Compound; System; Method; Remark; Result
a 5-layer stack of WSe2 in AbA BcB AbA BcB CaC stacking; sites lettered from the bottom, anions in capitals; r²SCAN+rVV10; not checked against measurements; "E_VBM(Γ) − E_vac (top side) -5.128 eV; share of the VBM partial charge density in layer 1 from the bottom 4 %; share of the VBM partial charge density in layer 2 from the bottom 22 %; share of the VBM partial charge density in layer 3 from the bottom 32 %; share of the VBM partial charge density in layer 4 from the bottom 32 %; share of the VBM partial charge density in layer 5 from the bottom 10 %"
bilayer InSe (parallel, AbbA BccB stacking); under a vertical pressure of 1 GPa, sites lettered from the bottom, anions in capitals; LDA; not checked against measurements; "valence band maximum with respect to the top-surface vacuum level -5.732 eV; conduction-band minimum (CBM) measured from the upper-surface vacuum level -4.728 eV"
5-layer stack of MoS2 in AbA BcB CbC AcA CaC stacking; sites lettered from the bottom, anions in capitals; HSE06 on r²SCAN+rVV10 geometries; not checked against measurements; "E_VBM(Γ) − E_vac (top side) -5.726 eV; share of the VBM partial charge density in layer 1 from the bottom 6 %; share of the VBM partial charge density in layer 2 from the bottom 30 %; share of the VBM partial charge density in layer 3 from the bottom 40 %; share of the VBM partial charge density in layer 4 from the bottom 20 %; share of the VBM partial charge density in layer 5 from the bottom 3 %"
5-layer stack of BN in Ab Ca Bc Ab Ba stacking; sites lettered from the bottom, anions in capitals; optB86b-vdW; not checked against measurements; "valence band maximum with respect to the top-surface vacuum level -6.009 eV; conduction-band minimum (CBM) measured from the upper-surface vacuum level -1.984 eV"